Calculated properties

compound & symmetry & case & functional & remark & result \\
\hline
Fe5Sn & P-3m1 & (10-10) surface, 3.5 Å film & HISS & doubtful & spin polarisation near the Fermi level 42.78 % \\
MoNbNi₁₄ & P4/mmm, no. 123 & - & r²SCAN & - & density of states within about 0.4 eV of the Fermi level 0.994 states/eV per atom; spin polarisation near the Fermi level -51.72 %; largest spin moment on one atom 0.780 μB \\